DFT results

[r2SCAN] Mo3Al6Si4 [P6_3/mmc, #194]: E_form = -0.18 eV per atom
[r2SCAN] LiTaWO6 [P-421m]: STH binding energy = 0.32 eV, single-particle level of the hole polaron measured from the VBM = 1.37 eV
[r2SCAN] Cr2VBO6(100) [P2_1/c, #14]: surface energy per unit area = 1.71 J m⁻²
[r2SCAN] CuHg2Ga [I4/mcm], (100) surface: work function Φ = 4.22 eV
[RPBE] MoTc7As15Te(101) [Pm, #6]: ΔE_ads(OH) at the RPBE level = -0.25 eV, energy of adsorption of H minus that of OH using the Hammer–Hansen–Nørskov revised PBE (RPBE) functional = 0.36 eV
[PBEsol] Lu2CuAl(102) [P4/mmm, #123]: surface energy per unit area = 1.30 J m⁻²
[HSE06] Sb4B3N3 [P321, #150]: calculated band gap = 0.65 eV
[r2SCAN] WPN(0001) [P6_3mc, #186] (remark: may be polar): surface energy per unit area = 1.98 J m⁻²
[r2SCAN] Nb4Al2C3 [P63/mmc], (0001) surface: surface energy per unit area = 1.49 J m⁻²
[RPBE] Pd13Be11Al2(010) [Cmmm, #65]: ΔE_C (RPBE) = 4.31 eV, ΔE_ads(CH3) at the RPBE level = 0.79 eV, energy of adsorption of C minus that of CH3 using the Hammer–Hansen–Nørskov revised PBE (RPBE) functional = 3.52 eV
[r2SCAN+rVV10] NaSrSbSe3 [P1, #1]: net magnetic moment μ = 0.00 μB per atom
[a search for surface states (r2SCAN+rVV10)] Cd2BeTe3 [Cmc2_1, #36] (remark: may differ on a face or cut of like energy): calculated energy range of the band gap covered by surface states = 0.00 eV, calculated extension of filled surface states into the gap from the valence band edge = 0.00 eV, calculated energy depth to which empty surface states extend into the bandgap = 0.00 eV